Simulation summary

r²SCAN run on magnesium oxide (MgO), Pt_i defect (remark: the guest may have taken a host atom's site) finished: distance from the Pt atom to its nearest neighbour, O (charge +4) = 2.01 Å
r²SCAN run on rhombohedral perovskite lanthanum aluminate, Pt_Al defect (remark: this charge state isn't settled) finished: distance from the Pt atom to its nearest neighbour, O (charge 0) = 2.01 Å, displacement of the Pt atom from the lattice site (charge 0) = 0.00 Å, distance from the Pt atom to its nearest neighbour, O (charge -3) = 1.95 Å, displacement of the Pt atom from the lattice site (charge -3) = 1.05 Å
HSE run on rutile tin dioxide, Pt_i defect finished: distance from the Pt atom to its nearest neighbour, O (charge +4) = 1.95 Å, distance from the Pt atom to its nearest neighbour, O (charge +3) = 1.97 Å, distance from the Pt atom to its nearest neighbour, O (charge +2) = 1.98 Å
DD-RSH-CAM run on cubic yttrium oxide, Pt_i defect finished: distance from the Pt atom to its nearest neighbour, O (charge +4) = 2.03 Å, distance from the Pt atom to its nearest neighbour, O (charge +2) = 2.05 Å, distance from the Pt atom to its nearest neighbour, O (charge 0) = 1.95 Å, distance from the Pt atom to its nearest neighbour, O (charge -2) = 2.53 Å, distance from the Pt atom to its nearest neighbour, Y (charge -3) = 2.47 Å